Computed values

Ba(IO3)2·H2O (space group P-1) was studied in r²SCAN, where its rigidity modulus equals 15 GPa and its tensile modulus equals 40 GPa.

hexagonal antiperovskite Ba3SbN was studied in r2SCAN+rVV10, where its rigidity modulus equals 16 GPa and its tensile modulus equals 42 GPa.

Within r2SCAN+rVV10, RbNbSe3 (space group P2_12_12_1) is found to have a rigidity modulus of 14 GPa and a tensile modulus of 35 GPa.

Within r2SCAN+rVV10, Na2SnGeI3Br3 (space group R3) is found to have a rigidity modulus of 8 GPa and a tensile modulus of 20 GPa.

Within r2SCAN+U, Pt2VO6 (space group I4/m) is found to have a rigidity modulus of 42 GPa and a tensile modulus of 115 GPa.

Within r²SCAN, LaFeC2 (space group Amm2) is found to have a rigidity modulus of 82 GPa and a tensile modulus of 203 GPa.

Within r²SCAN, Mg3BeS4 (space group R3m) is found to have a rigidity modulus of 41 GPa and a tensile modulus of 103 GPa.

LiSc2HfO2N2 (space group R-3m) was studied in r2SCAN+rVV10, where its rigidity modulus equals 106 GPa and its tensile modulus equals 261 GPa.

DyMg7 (space group Cmcm) was studied in r²SCAN, where its rigidity modulus equals 12 GPa and its tensile modulus equals 32 GPa.

Tl4O3 (space group P2_1/m) was studied in r²SCAN, where its rigidity modulus equals 11 GPa and its tensile modulus equals 27 GPa.

Within r²SCAN, MgZnS2 (space group R3m) is found to have a rigidity modulus of 26 GPa and a tensile modulus of 70 GPa.

SiC2 (space group R-3m) was studied in r²SCAN, where its rigidity modulus equals 25 GPa and its tensile modulus equals 66 GPa.

tetragonal LiBO2 was studied in r²SCAN, where its rigidity modulus equals 121 GPa and its tensile modulus equals 294 GPa.

Within r2SCAN+rVV10, Li4Ag2BiSb (space group P-4m2) is found to have a rigidity modulus of 22 GPa and a tensile modulus of 57 GPa.

Within r²SCAN, AlIrO4 (space group I41md) is found to have a rigidity modulus of 129 GPa and a tensile modulus of 331 GPa.

As measured, TiO2 (P42/mnm) has a shear modulus of 112.4 GPa (rutile, ultrasonic) and a Young's modulus of 283 GPa (rutile, ceramic). rutile TiO2 (space group P4_2/mnm) was studied in r2SCAN+U, where its rigidity modulus equals 121 GPa and its tensile modulus equals 310 GPa.

BaLa2Th(BO3)4 (space group P-1) was studied in r²SCAN, where its rigidity modulus equals 38 GPa and its tensile modulus equals 101 GPa.

Ta4W3 (space group P6/mmm) was studied in r²SCAN, where its rigidity modulus equals 84 GPa and its tensile modulus equals 225 GPa.

Ra2TiO4 (space group P2_1/c) was studied in r²SCAN, where its rigidity modulus equals 29 GPa and its tensile modulus equals 75 GPa.

Within r²SCAN, TlGa4Al3I16 (space group P1) is found to have a rigidity modulus of 3 GPa and a tensile modulus of 8 GPa.

Within r²SCAN, Si4C4O (space group P-3m1) is found to have a rigidity modulus of 184 GPa and a tensile modulus of 434 GPa.

Ba2TiO4 (space group P2_1/c) was studied in r²SCAN, where its rigidity modulus equals 32 GPa and its tensile modulus equals 82 GPa.

Within r²SCAN, BaRe2O8 (space group P31m) is found to have a rigidity modulus of 13 GPa and a tensile modulus of 34 GPa.

Mo2GaB (space group P6_3/mmc) was studied in GGA-PBEsol, where its rigidity modulus equals 105 GPa and its tensile modulus equals 269 GPa.

Within r²SCAN, Li3Mn5Te8 (space group P-4m2) is found to have a rigidity modulus of 5 GPa and a tensile modulus of 13 GPa.

CuCoSe2S2 (space group P2_1/c) was studied in r²SCAN, where its rigidity modulus equals 49 GPa and its tensile modulus equals 125 GPa.

Within GGA-PBEsol, Li2DyRhPt2 (space group P-3m1) is found to have a rigidity modulus of 32 GPa and a tensile modulus of 87 GPa.

Within r2SCAN+rVV10, AgInSnSe4 (space group I-4) is found to have a rigidity modulus of 14 GPa and a tensile modulus of 38 GPa.

BaSr2Nb4O8Te (space group P2_1/m) was studied in r²SCAN, where its rigidity modulus equals 53 GPa and its tensile modulus equals 139 GPa.

Ta3Cr8Al (space group P3m1) was studied in r²SCAN, where its rigidity modulus equals 93 GPa and its tensile modulus equals 246 GPa.

HfTaNb2C3N (space group P4/mmm) was studied in r²SCAN, where its rigidity modulus equals 202 GPa and its tensile modulus equals 493 GPa.

Within r²SCAN, PdPtSe2 (space group Pmmm) is found to have a rigidity modulus of 20 GPa and a tensile modulus of 55 GPa.